crystal  system  functional  remark  O K-edge onset energy relative to that of the same atom in the defect-free cell [eV]  O K-edge XAS centroid shift vs. the same atom in the defect-free structure [eV]
non-crystalline In–Ga–Zn oxide with [In]:[Ga]:[Zn] = 10:1:1  O atom (neighbours In at 2.04 Å (which has 5 O), In at 2.11 Å (5 O), In at 2.14 Å (5 O); 2.62 Å from the defect) at an O vacancy (charge +2; the missing O was bonded to 4 In; nearest metals In at 2.1 Å, In at 2.4 Å, In at 2.4 Å, In at 2.7 Å and In at 3.6 Å)  LAK with a full core hole on r2SCAN geometries  such values missed their lab check; a learned potential made the glass  -0.24  0.04